Computed values

1. ScCoBN in P4/nmm, tetragonal, In-on-Sc substitution, substituted fraction x = 1/8: PBEsol+DMFT largest lasting moment of a d shell in the paramagnet 0.130 μB, largest instantaneous moment of a d shell 1.403 μB
2. LaRhNiSnAs in P4/nmm, tetragonal: PBEsol+DMFT largest lasting moment of a d shell in the paramagnet 0.071 μB, largest instantaneous moment of a d shell 1.140 μB, mass enhancement of the quasiparticles 1.159
3. Mn2RhGa in F-43m, cubic: PBEsol+DMFT (remark: not the ground state) largest lasting moment of a d shell in the paramagnet 3.469 μB, largest instantaneous moment of a d shell 3.655 μB
4. TiW2Mn in F-43m, cubic, (1 1 0) face, film 8.6 angstroms in thickness: PBEsol+DMFT largest lasting moment of a d shell in the paramagnet 1.726 μB, largest instantaneous moment of a d shell 2.636 μB, mass enhancement of the quasiparticles 1.764
5. BaCa2Ti2H14 in I4/mmm: PBEsol+DMFT largest lasting moment of a d shell in the paramagnet 0.000 μB, largest instantaneous moment of a d shell 1.574 μB
6. Ni3Fe2Pt in P1, triclinic: PBEsol+DMFT largest lasting moment of a d shell in the paramagnet 2.451 μB, largest instantaneous moment of a d shell 2.719 μB
7. nickel oxide in R-3m, rhombohedral, S-on-O substitution, substituted fraction x = 1/14: PBEsol+DMFT largest lasting moment of a d shell in the paramagnet 1.878 μB, largest instantaneous moment of a d shell 1.908 μB
8. MnAu2Ag6 in C2/m, monoclinic: PBEsol+DMFT largest lasting moment of a d shell in the paramagnet 3.893 μB, largest instantaneous moment of a d shell 3.963 μB
9. Ru2B3 in P63/mmc, hexagonal, Ga-on-Ru substitution, doped with 25% gallium: PBEsol+DMFT largest lasting moment of a d shell in the paramagnet 0.179 μB, largest instantaneous moment of a d shell 1.546 μB
10. CuMn2Sn2 in Pmma, orthorhombic, Al-on-Sn substitution (6-fold site), doped with 25% aluminum: PBEsol+DMFT largest lasting moment of a d shell in the paramagnet 2.876 μB, largest instantaneous moment of a d shell 3.192 μB
11. MgRh4NiIn2 in P4/mmm, tetragonal, neutral Ni-on-Mg antisite, calculated in a cell of 32 atoms: PBEsol+DMFT largest lasting moment of a d shell in the paramagnet 0.755 μB, largest instantaneous moment of a d shell 1.170 μB
12. Fe5Sn3 in Cmmm, orthorhombic: PBEsol+DMFT largest lasting moment of a d shell in the paramagnet 2.446 μB, largest instantaneous moment of a d shell 2.662 μB
13. Mn7Fe in Fm-3m, cubic, Co-on-Mn substitution (next to 12 Mn), substituted fraction x = 1/28: PBEsol+DMFT largest lasting moment of a d shell in the paramagnet 0.585 μB, largest instantaneous moment of a d shell 2.104 μB
14. kesterite CZTSe, Co-on-Cu substitution (site 1 of 2), substituted fraction x = 1/8: PBEsol+DMFT largest lasting moment of a d shell in the paramagnet 1.924 μB, largest instantaneous moment of a d shell 1.992 μB
15. Sc2Ti2Sn2O in I4/mmm, tetragonal, F-on-O substitution, substituted fraction x = 1/5: PBEsol+DMFT largest lasting moment of a d shell in the paramagnet 0.464 μB, largest instantaneous moment of a d shell 1.680 μB
16. Mn2ZrGe2 in I4/mmm, tetragonal, (1 0 0) face, film 3.8 angstroms in thickness: PBEsol+DMFT largest lasting moment of a d shell in the paramagnet 3.670 μB, largest instantaneous moment of a d shell 3.789 μB
17. ordered MgW0.5Mo0.5O3 in R3, rhombohedral: PBEsol+DMFT largest lasting moment of a d shell in the paramagnet 2.286 μB, largest instantaneous moment of a d shell 2.615 μB
18. TaTcIrAl in F-43m, cubic, (1 1 0) face, film 6.5 angstroms in thickness: PBEsol+DMFT largest lasting moment of a d shell in the paramagnet 0.194 μB, largest instantaneous moment of a d shell 1.697 μB, mass enhancement of the quasiparticles 1.093
19. Mn2CoAl in F-43m, cubic, Au-on-Al substitution, doped with 25% gold: PBEsol+DMFT largest lasting moment of a d shell in the paramagnet 3.394 μB, largest instantaneous moment of a d shell 3.591 μB
20. HfTiMnRh in P4mm, (110) surface, 6.5 Å film: PBEsol+DMFT largest lasting moment of a d shell in the paramagnet 2.344 μB, largest instantaneous moment of a d shell 2.860 μB
21. Ti2AlC MAX phase: PBEsol+DMFT largest lasting moment of a d shell in the paramagnet 0.060 μB, largest instantaneous moment of a d shell 1.558 μB
22. BaCuCrAs2 in I-4m2, tetragonal, (1 0 0) face, film 6.1 angstroms in thickness: PBEsol+DMFT largest lasting moment of a d shell in the paramagnet 3.635 μB, largest instantaneous moment of a d shell 3.831 μB
23. Nb6Fe7 in R-3m, rhombohedral: PBEsol+DMFT largest lasting moment of a d shell in the paramagnet 0.675 μB, largest instantaneous moment of a d shell 1.915 μB
24. ScFe4Si2 in P42/mnm, tetragonal, neutral missing Si atom, calculated in a cell of 28 atoms: PBEsol+DMFT largest lasting moment of a d shell in the paramagnet 1.242 μB, largest instantaneous moment of a d shell 2.079 μB
25. NbFeP in Pnma, (010) surface, 3.6 Å film: PBEsol+DMFT largest lasting moment of a d shell in the paramagnet 0.679 μB, largest instantaneous moment of a d shell 1.871 μB, mass enhancement of the quasiparticles 1.646
26. CoRuNi4Cu6 in Cm, monoclinic: PBEsol+DMFT largest lasting moment of a d shell in the paramagnet 0.980 μB, largest instantaneous moment of a d shell 1.625 μB, mass enhancement of the quasiparticles 2.033
27. rutile vanadium dioxide in P42/mnm, tetragonal: PBEsol+DMFT largest lasting moment of a d shell in the paramagnet 0.607 μB, largest instantaneous moment of a d shell 1.571 μB
28. Fe2Co2Ni in I4mm, tetragonal, (1 0 0) face, film 3.7 angstroms in thickness: PBEsol+DMFT largest lasting moment of a d shell in the paramagnet 2.508 μB, largest instantaneous moment of a d shell 2.744 μB
29. Nb2MoGa2 in P4/mbm, tetragonal, (1 0 0) face, film 13.5 angstroms in thickness: PBEsol+DMFT largest lasting moment of a d shell in the paramagnet 0.152 μB, largest instantaneous moment of a d shell 1.794 μB, mass enhancement of the quasiparticles 1.111
30. RuCo4Al2Si3 in Amm2, orthorhombic: PBEsol+DMFT largest lasting moment of a d shell in the paramagnet 0.338 μB, largest instantaneous moment of a d shell 1.371 μB, mass enhancement of the quasiparticles 1.534
31. Fe4Co4PtNi in Amm2, orthorhombic, (0 1 0) face, film 3.6 angstroms in thickness: PBEsol+DMFT largest lasting moment of a d shell in the paramagnet 2.685 μB, largest instantaneous moment of a d shell 2.853 μB
32. ordered Ta0.75Nb0.25Co3 in P-6m2, hexagonal, neutral Co-on-Ta antisite (site 2 of 2), calculated in a cell of 48 atoms: PBEsol+DMFT largest lasting moment of a d shell in the paramagnet 0.510 μB